{"compound": "AuMnSn", "space_group": "F-43m", "system": "neutral Sn-on-Mn antisite, 24-atom cell", "method": "PBE", "electronic density of states near the Fermi level (within about 0.4 eV) [states/eV per atom]": 0.328, "DOS spin polarization near E_F [%]": 10.87, "net spin magnetisation per cell [μB]": 29.05, "highest spin moment of any atom [μB]": 4.032}
{"compound": "In5NAs4", "space_group": "R3m", "method": "PBE", "remark": "without LO-TO splitting", "top zone-centre optical mode [1/cm]": 466}
{"compound": "Al2O3 (aluminium oxide)", "system": "slab model of the (100) surface, about 12 Å thick, with Ga for the outermost Al", "method": "RPBE", "E_vac − E_VBM [eV]": 6.98}
{"compound": "Fe3Ni2", "space_group": "C2/m", "system": "(110) surface, 7.5 Å film", "method": "MACE-MPA-0 (machine-learned potential)", "specific surface energy [J/m^2]": 2.53}